DFT results

r²SCAN run on amorphous In-Ga-Zn oxide (In:Ga:Zn = 1:1:4), O atom (bonded to 1 In and 3 Zn at 1.96 to 2.27 Å), defect-free, quenched sample 3 (remark: such values missed their lab check; a learned potential made the glass; the sign means little, as η is near 1) finished: quadrupole coupling C_Q of ¹⁷O = -2.70 MHz, field-gradient asymmetry η = 1
HSE run on 2H-MoSe2, Hf(Mo) defect (remark: spin-orbit coupling matters here, and is left out; less sure for a partly filled d or f shell) finished: transition level above valence band (-1/-2) = 0.73 eV, transition level below conduction band (-1/-2) = 0.68 eV
transition-state theory on HSE06-D3(BJ)//r²SCAN+rVV10 run on amorphous Al2O3 with 7.2 OH per nm², reaction O-H* + Ru(EtCp)(NC4H4) → O-Ru(NC4H4)* + EtCpH (Ru(EtCp)(NC4H4) = (ethylcyclopentadienyl)(pyrrolyl)ruthenium), 1.11 nm² cell, gas at 10 Pa (remark: r2SCAN+rVV10 missed its lab check on sticking probabilities; a lower path may exist; an upper limit; one patch of a glass that a learned potential made; the slab has a lower form; with estimated vibrations) finished: log10 of the net rate per site in s⁻¹, ignoring competing reactions (150 °C) = -23.5, log10 of the net rate per site in s⁻¹, ignoring competing reactions (250 °C) = -15.7, log10 of the net rate per site in s⁻¹, ignoring competing reactions (350 °C) = -10.5, log10 of the net rate per site in s⁻¹, ignoring competing reactions (450 °C) = -8.1
HSE06 on r²SCAN geometries run on amorphous mixed oxide of indium, gallium and zinc in the atomic proportions 5:1:6, In atom (bonded to 6 O; 3.92 Å from the defect) at an O vacancy (charge 0; the missing O was bonded to 1 In and 3 Zn; nearest metals In at 1.5 Å, Zn at 1.5 Å, Zn at 2.4 Å, Zn at 2.9 Å and In at 3.5 Å) (remark: such values missed their lab check, which had only other elements; a learned potential made the glass; it may ionize in a larger cell; the sign means little, as η is near 1) finished: quadrupole coupling C_Q of ¹¹⁵In = -199 MHz
LAK on r²SCAN+rVV10 geometries run on 2H-MoS2:As (P63/mmc, 6.25% S-site substitution, [As] = 2.3×10²¹ cm⁻³), layered bulk, periodic dopants (q = 0), undoped r2SCAN+rVV10 cell, w/o SOC (remark: the same calculation in HSE06 missed its lab check; the band is ill-defined at some k-points; the mass is rough, as the band is strongly mixed) finished: optical effective mass of the holes = 1.04 m_e, unscreened plasma energy = 1.75 eV
r²SCAN+rVV10 run on Si0.5Ge0.5(100), with OH on each dimer's Si and H on its Ge, on alternate sides of the row, etch step (*Ge)(*GeH)(*Si)Si(OH) + HF(g) + HF(g) → (*GeH)(*Si)SiF(OH) + *GeH + HF(g) (HF breaking the Si-Ge back bond, with a second HF as the proton's relay), at the Si that starts bonded to O at 1.66, Si at 2.36, Ge at 2.39 and Ge at 2.47 Å, whose 2.39 Å bond breaks, 1.22 nm² cell (remark: its k-points omit Γ, so the gap may be too wide; one random arrangement of the alloy) finished: highest occupied level of the slab (before the step, relative to vacuum) = -4.72 eV, lowest unoccupied level of the slab (before the step, relative to vacuum) = -3.24 eV, highest occupied level of the slab (after the step, with any gaseous product gone, relative to vacuum) = -4.88 eV
r²SCAN run on wurtzite-type Zn0.67Mg0.33O containing Y at 8.33% of cation sites and charge-balancing cation vacancies at 4.17% of cation sites, unstressed single-domain crystal, disorder represented by a single Zn26Mg16Y4O48 quasirandom cell (remark: not checked against measurements) finished: piezoelectric constant e33 = 1.52 C/m², piezoelectric constant e31 = -0.76 C/m², piezoelectric constant e15 = -0.55 C/m², piezoelectric constant e31,f of a clamped film = -1.67 C/m²
PBE0-D3(BJ)/SMD//B3LYP-D4 with 12 explicit outer waters run on C5H9NO2(aq) ⇌ H⁺(aq) + C5H8NO2⁻(aq), ligand, in any protonation state: L-prolinate (remark: the method's mean absolute error on like measurements is 1.6 log units) finished: pKa at 25 °C = 8.7
r²SCAN ΔSCF on r²SCAN+rVV10 geometries run on clean (-111)-oriented monoclinic ZrO2 surface, Cl atom (bonded to 2 Zr of the surface) of reacted SiCl4 (split into Cl3Si (on O and Zr) and Cl (on Zr)), adsorption density 0.75 nm⁻² (remark: its lab check passed, but had no case like this; other products may be lower) finished: core-level Cl 2p3/2 binding energy (from the vacuum level of the adsorbate-free surface, calibrated to one measured line) = 203.27 eV
r²SCAN ΔSCF run on amorphous mixed oxide of indium, gallium and zinc in the atomic proportions 2:1:2, metal with a share of the trapped electrons at interstitial H (charge -1; with two electrons trapped on metals) (remark: not checked against measurements; a learned potential made the glass; some sites may ionize in a larger cell; most sites include a lasting rearrangement of the glass; most sites are probably less stable than at charge +1) finished: scatter (1σ) of the core-level Zn 2p binding-energy shift (over 9 sites where that is Zn) = 0.40 eV
LDA run on monoclinic (P21/c) ZrO2 with Si on 6.25% of the cation sites, with the dopants filling adjacent cation planes in turn, normal to the polar phase's c axis, stress-free, Zr30Si2O64 cell (remark: not checked against measurements; the monoclinic phase is strongly distorted) finished: shortest edge of the pseudocubic cell = 5.068 Å, middle edge of the pseudocubic cell = 5.130 Å, longest edge of the pseudocubic cell = 5.300 Å
r²SCAN run on bixbyite In2O3 (Ia-3), Ga(In)–H(i) pair, charge +1, C1 symmetry, local vibrational mode: the highest of 4, mainly a stretch of O-H (remark: rough, as the stretch pulls hard on its neighbours) finished: harmonic wavenumber = 3375 cm-1, harmonic wavenumber (D in place of the defect's H) = 2456 cm-1, harmonic wavenumber (¹⁸O in place of ¹⁶O at an O 0.98 Å from the defect's H) = 3364 cm-1
detailed balance with unit sticking on r²SCAN+rVV10//rev-vdW-DF2 run on SiCl3OCH(CH3)2 on the Si/Ti-terminated C54 TiSi2(131) surface (a < b < c setting) (remark: the same calculation in rev-vdW-DF2 missed its lab check on binding energies) finished: log10 of the desorption rate constant in s⁻¹ (200 °C) = 5.1, log10 of the desorption rate constant in s⁻¹ (300 °C) = 7.3, log10 of the desorption rate constant in s⁻¹ (400 °C) = 8.8
HSE06-D3(BJ)//r²SCAN+rVV10 run on Si(100)-2×1:Cl, with a single Cl on every dimer atom, reaction Cl* + PH3 → PH2* + HCl, surface cell area 1.18 nm² (remark: r2SCAN+rVV10 missed its lab check on barriers) finished: activation barrier (from the adsorbed state) = 0.87 eV, transition-state energy (relative to the separated reactants) = 0.69 eV
PBE0-D3(BJ)/SMD//B3LYP-D4 run on H2O2 + GeF2(SiH3)2 → H2O + GeF2(SiH3)(OSiH3) (in water), pure water as a continuum only, non-dissociated solutes at 1 mol/L (remark: checked against only a few measurements) finished: Gibbs energy of reaction at 25 °C = -427.8 kJ/mol
B2GP-PLYP-D3(BJ)//ωB97X-D3(BJ) run on dissociative (e,2e) ionization of gas-phase Ba(OH)2 to OH⁺ and neutral Ba(OH) (remark: not checked against measurements) finished: thermochemical threshold energy at 0 K = 17.37 eV